Simulation summary

When Ba2SrI6 in P-62m, hexagonal (+1.6% uniaxial strain along [11-20]) is calculated with WC, the calculated minimum vertical band gap is 2.759 eV.